| Compound | Case | Theory | Result |
|---|---|---|---|
| wurtzite AlN | Hf on the Al site adjacent to Sc on the Al site, q = -1, S = 1, approx. Cs point group | DD-PBE0 on HSE06 geometries | summed spin population Σρ(Al) 0.34 electrons; summed spin population Σρ(Hf) 0.65 electrons; summed spin population Σρ(N) 0.46 electrons; summed spin population Σρ(Sc) 0.55 electrons |
| sapphire (Al₂O₃) | Ge on the Al site adjacent to N on the O site, spin-1/2 center with charge +1 and roughly C1 symmetry | hybrid DFT (HSE06) | summed spin population Σρ(Al) 0.02 electrons; summed spin population Σρ(Ge) 0.00 electrons; summed spin population Σρ(N) 0.81 electrons; summed spin population Σρ(O) 0.17 electrons |